We ran r2SCAN+D3(BJ) on O1-NiO$_{2}$ (remark: without LO-TO splitting) and found that its maximum zone-center phonon frequency (no LO-TO splitting) is 683 cm⁻¹.

When CsRbLa2O4 [P-6m2] (-1.5% biaxial strain in the (0001) plane) is calculated with HSE06, the computed band gap E$_{g}$ is 4.42 eV.

We ran r2SCANh on YScO$_{4}$ [Cm] (-1% biaxial strain parallel to (010)) and found that its computed band gap E$_{g}$ is 5.13 eV.

We ran r2SCAN on β-Si$_{3}$N$_{4}$ (+0.5% biaxial strain parallel to (0001)) and found that its strain energy is 0.952 meV atom⁻¹ and its direction-averaged in-plane stress σ$_{ip}$ (positive for tension) is 2.920 GPa.